DFT results

At the HSE06 on r²SCAN geometries level, an In atom (bonded to 5 O; 3.57 Å from the defect) at interstitial H (charge +1; as a hydroxyl; nearest metals Zn at 2.5 Å, In at 2.6 Å, In at 2.7 Å, In at 3.1 Å and Zn at 3.1 Å) in amorphous In-Zn oxide (In:Zn = 2:1) (remark: such values missed their lab check, which had only other elements; a learned potential made the glass; includes a lasting rearrangement of the glass) shows a ¹¹⁵In quadrupolar coupling constant C_Q of 294 MHz.
At the DFT-r2SCAN level, an In atom (bonded to 6 O; 3.21 Å from the defect) at an O vacancy holding two H (charge 0; as two H on metals; the missing O was bonded to 2 In and 1 Ga; nearest metals Ga at 2.0 Å, In at 2.0 Å, In at 2.2 Å, Ga at 3.2 Å and Ga at 3.4 Å) in amorphous phase of In-Ga-Zn-O with 3:2:1 cation stoichiometry (remark: such values missed their lab check, which had only other elements; a learned potential made the glass) shows a ¹¹⁵In quadrupolar coupling constant C_Q of -233 MHz and a η (EFG) of 0.42.
According to HSE06 on r²SCAN geometries, an In atom (bonded to 6 O at 2.10 to 2.33 Å) in amorphous phase of In-Ga-Zn-O with 2:1:2 cation stoichiometry (pristine structure from quench run 7) (remark: such values missed their lab check, which had only other elements; a learned potential made the glass) has a ¹¹⁵In quadrupolar coupling constant C_Q of -229 MHz.
At the DFT-r2SCAN level, an In atom (bonded to 6 O; 3.75 Å from the defect) at an O vacancy (charge 0; the missing O was bonded to 2 In and 1 Ga; nearest metals In at 1.6 Å, Ga at 1.7 Å, In at 2.6 Å, In at 3.3 Å and In at 3.6 Å) in indium gallium oxide (amorphous, 2 In per 1 Ga) (remark: such values missed their lab check, which had only other elements; a learned potential made the glass) shows a ¹¹⁵In quadrupolar coupling constant C_Q of -217 MHz and a η (EFG) of 0.26.
According to DFT-r2SCAN, an In atom (bonded to 6 O; 3.57 Å from the defect) at an O vacancy holding one H (charge +1; as H on metal; the missing O was bonded to 1 In and 2 Ga; nearest metals Ga at 1.9 Å, Ga at 2.2 Å, In at 2.8 Å, In at 3.4 Å and In at 3.5 Å) in amorphous In-Ga-Zn oxide (In:Ga:Zn = 3:1:1) (remark: such values missed their lab check, which had only other elements; a learned potential made the glass) has a ¹¹⁵In quadrupolar coupling constant C_Q of 183 MHz and a η (EFG) of 0.50.
At the LAK on r²SCAN geometries level, an In atom (bonded to 5 O; 3.28 Å from the defect) at interstitial H (charge -1; as H on metal; nearest metals Zn at 1.6 Å, In at 2.0 Å, In at 3.3 Å, In at 3.3 Å and Zn at 3.4 Å) in amorphous phase of In-Ga-Zn-O with 5:1:6 cation stoichiometry (remark: such values missed their lab check, which had only other elements; a learned potential made the glass; usually not the lowest form at this charge; the sign means little, as η is near 1) shows a ¹¹⁵In quadrupolar coupling constant C_Q of -234 MHz.
According to DFT-r2SCAN, an In atom (with a share of the trapped electrons; neighbours O at 2.10, 2.13, 2.17 and 2.18 Å; nearest metal In at 2.91 Å; 2.94 Å from the defect) at interstitial H (charge -1; as a hydroxyl; nearest metals Zn at 2.5 Å, Zn at 2.6 Å, Zn at 2.7 Å, Zn at 2.8 Å and Zn at 2.9 Å) in indium zinc oxide (amorphous, 1 In per 2 Zn) (remark: such values missed their lab check, which had only other elements; a learned potential made the glass; it may ionize in a larger cell; metals trap two of the electrons, and in HSE06 such forms are almost never as stable as charge +1; includes a lasting rearrangement of the glass; the sign means little, as η is near 1) has a ¹¹⁵In quadrupolar coupling constant C_Q of 103 MHz and a η (EFG) of 0.80.
According to LAK on r²SCAN geometries, an In atom (bonded to 6 O; 2.44 Å from the defect) at interstitial H (charge -1; as a hydroxyl; nearest metals In at 2.4 Å, In at 2.5 Å, In at 2.7 Å, In at 2.9 Å and In at 2.9 Å) in glassy In₂O₃ (remark: such values missed their lab check, which had only other elements; a learned potential made the glass; it may ionize in a larger cell; metals trap two of the electrons, and in HSE06 such forms are almost never as stable as charge +1; includes a lasting rearrangement of the glass) has a ¹¹⁵In quadrupolar coupling constant C_Q of 143 MHz.
According to LAK on r²SCAN geometries, an In atom (bonded to 6 O; 3.79 Å from the defect) at interstitial H (charge +1; as a hydroxyl; nearest metals In at 2.4 Å, In at 2.4 Å, In at 2.8 Å, In at 2.9 Å and In at 2.9 Å) in amorphous In-Ga oxide (In:Ga = 3:1) (remark: such values missed their lab check, which had only other elements; a learned potential made the glass) has a ¹¹⁵In quadrupolar coupling constant C_Q of -337 MHz.
According to HSE06 on r²SCAN geometries, an In atom (bonded to 5 O at 2.06 to 2.23 Å) in indium gallium oxide (amorphous, 1 In per 1 Ga) (pristine structure from quench run 6) (remark: such values missed their lab check, which had only other elements; a learned potential made the glass) has a ¹¹⁵In quadrupolar coupling constant C_Q of 368 MHz.
According to HSE06 on r²SCAN geometries, an In atom (bonded to 4 O at 2.03 to 2.16 Å) in indium zinc oxide (amorphous, 5 In per 1 Zn) (pristine structure from quench run 4) (remark: such values missed their lab check, which had only other elements; a learned potential made the glass) has a ¹¹⁵In quadrupolar coupling constant C_Q of 282 MHz.
At the LAK on r²SCAN geometries level, an In atom (bonded to 5 O; to 6 O without the defect; 2.44 Å from the defect) at an O vacancy (charge +2; the missing O was bonded to 2 In and 2 Zn; nearest metals In at 2.4 Å, In at 2.4 Å, Zn at 2.6 Å, Zn at 3.4 Å and Zn at 3.5 Å) in amorphous phase of In-Ga-Zn-O with 2:1:3 cation stoichiometry (remark: such values missed their lab check, which had only other elements; a learned potential made the glass) shows a ¹¹⁵In quadrupolar coupling constant C_Q of 234 MHz.
At the DFT-r2SCAN level, an In atom (bonded to 6 O at 2.11 to 2.26 Å) in amorphous In-Ga-Zn oxide (In:Ga:Zn = 10:1:1) (defect-free, quenched sample 5) (remark: such values missed their lab check, which had only other elements; a learned potential made the glass) shows a ¹¹⁵In quadrupolar coupling constant C_Q of -153 MHz and a η (EFG) of 0.82.
At the DFT-r2SCAN level, an In atom (bonded to 5 O; 3.43 Å from the defect) at interstitial H (charge +1; as a hydroxyl; nearest metals Ga at 2.3 Å, Ga at 2.7 Å, In at 2.7 Å, Ga at 2.8 Å and Ga at 2.9 Å) in indium gallium oxide (amorphous, 1 In per 2 Ga) (remark: such values missed their lab check, which had only other elements; a learned potential made the glass; includes a lasting rearrangement of the glass) shows a ¹¹⁵In quadrupolar coupling constant C_Q of 175 MHz and a η (EFG) of 0.80.
According to LAK on r²SCAN geometries, an In atom (bonded to 5 O; 3.77 Å from the defect) at interstitial H (charge +1; as a hydroxyl; nearest metals Zn at 2.5 Å, In at 2.5 Å, In at 2.8 Å, In at 2.9 Å and Ga at 2.9 Å) in amorphous phase of In-Ga-Zn-O with 3:1:2 cation stoichiometry (remark: such values missed their lab check, which had only other elements; a learned potential made the glass) has a ¹¹⁵In quadrupolar coupling constant C_Q of 129 MHz.
According to HSE06 on r²SCAN geometries, an In atom (bonded to 5 O; 2.99 Å from the defect) at an O vacancy (charge +2; the missing O was bonded to 2 In and 2 Zn; nearest metals In at 1.8 Å, Zn at 2.0 Å, Zn at 2.3 Å, In at 3.0 Å and Ga at 3.3 Å) in amorphous phase of In-Ga-Zn-O with 2:3:1 cation stoichiometry (remark: such values missed their lab check, which had only other elements; a learned potential made the glass) has a ¹¹⁵In quadrupolar coupling constant C_Q of -334 MHz.
According to HSE06 on r²SCAN geometries, an In atom (bonded to 6 O at 2.13 to 2.29 Å) in indium zinc oxide (amorphous, 1 In per 1 Zn) (pristine structure from quench run 5) (remark: such values missed their lab check, which had only other elements; a learned potential made the glass; the sign means little, as η is near 1) has a ¹¹⁵In quadrupolar coupling constant C_Q of 179 MHz.